Simulation summary

Mo (space group Im-3m), tensile axis ∥ [110], all other σij = 0 by r2SCAN meta-GGA → spacing of the Mo-Mo neighbours stretched most by the load at 12.5% strain in tension 2.947 Å, spacing of the Mo-Mo neighbours stretched most by the load at 15% strain in tension 2.991 Å, spacing of the Mo-Mo neighbours stretched most by the load at 17.5% strain in tension 3.036 Å, spacing of the Mo-Mo neighbours stretched most by the load at 20% strain in tension 3.082 Å